compound, space group, case, functional, remark, surface energy [J/m²]
Ni2Cu4Al, R3m, "(11-20)-oriented surface, 5.1 Å film", DFT (r2SCAN), -, 1.80
Rh2In5, C2/m, "(110)-oriented surface, 11.1 Å film", hybrid DFT (HSE06), doubtful: it includes the strain energy of another functional's geometry, 1.09
CdZn2S3, P31m, "(10-10)-oriented surface, 11.7 Å film", DFT-PBEsol, -, 0.41
HfTi2V2N5, I4/mmm, "(110)-oriented surface, 4.2 Å film", r2SCAN+SOC, doubtful: it includes the strain energy of another functional's geometry, 1.34